Computed values

Pb2MgBr5Cl (Cm, #8); DFT-r2SCAN; mean electron mass: 0.55 electron masses
Al4PAs3 (I-42m, #121); DFT-PBEsol; mean electron mass: 0.30 electron masses
Bi2Te2O7 (C2/m, #12); DFT-HSE06; mean electron mass: 0.68 electron masses
dolomite-type MgSrC2O6; DFT-r2SCAN; mean electron mass: 1.43 electron masses
PtYLiSi (F-43m, #216); DFT-r2SCAN; mean electron mass: 0.47 electron masses
Mg3CdO4 (Cmmm, #65); mBJ; mean electron mass: 0.38 electron masses
BiNbO4 (Cmc21); DFT (LDA); mean electron mass: 0.65 electron masses
BeCaGe (F-43m, #216); TASK; mean electron mass: 0.38 electron masses
InSnRbF6 (P1, #1); DFT-PBEsol; mean electron mass: 1.07 electron masses
AlGa4N5 (R3m, #160); DFT-HSE06; mean electron mass: 0.21 electron masses
Pt2Ti2S6TeSe (Cm, #8); HSE06+D3(BJ); mean electron mass: 0.49 electron masses
HfTeH2 (I4mm, #107); WC; mean electron mass: 0.39 electron masses
BaRbF3 (R3c, #161); DFT-r2SCAN; mean electron mass: 0.55 electron masses
diindium pentatelluride (In2Te5) (I4/m, #87); TASK (remark: doubtful); mean electron mass: 0.34 electron masses
Mg2SiTe4 (I-42m, #121); DFT-PBEsol; mean electron mass: 0.63 electron masses
zinc silicon nitride (ZnSiN2) (R-3m, #166); DFT-HSE06; mean electron mass: 0.41 electron masses
K2AuI (Fm-3m); DFT-PBEsol; mean electron mass: 0.40 electron masses
TiSi3C4 (P3m1); GAM; mean electron mass: 0.83 electron masses
ZnCd3S3Te (Pm, #6); DFT-r2SCAN; mean electron mass: 0.15 electron masses
CdSb2 (Pna21, #33); DFT-r2SCAN; mean electron mass: 0.13 electron masses
GaHg2CuTe2S2 (C2, #5); HSEsol; mean electron mass: 0.08 electron masses
Cs2SCl6 (Fm-3m, #225); WC; mean electron mass: 0.66 electron masses
GaInSe2 (P-1, #2); DFT-r2SCAN; mean electron mass: 0.24 electron masses
Sn2ZnMgP3Sb (P1, #1); DFT-r2SCAN (remark: doubtful); mean electron mass: 0.10 electron masses